{"formula": "a shorted capacitor of polar (Pca21) Hf0.5Zr0.5O2 (001) between N-ended TiN(111) electrodes", "case": "8 cation planes thick, ordered alloy, rock-salt TiN strained to fit the film, abrupt single-domain model, polarization counted from cubic fluorite, with 1/2 O removed for each outermost cation at its top interface, polarized toward the top interface", "xc": "r2SCAN+rVV10", "remark": "not checked against measurements", "mean bulk cation–anion polar displacement along the out-of-plane direction [Å]": 0.29}
{"formula": "tetragonal (P4mm) PbTiO3(001) sandwiched between short-circuited Cu(001) electrodes", "case": "16 cation layers, TiO2-terminated bottom and PbO-terminated top, fcc Cu strained to match the film, abrupt interfaces, single domain, polarization up after spontaneous reversal from down", "xc": "r2SCAN+rVV10", "remark": "not checked against measurements", "mean bulk cation–anion polar displacement along the out-of-plane direction [Å]": 0.41}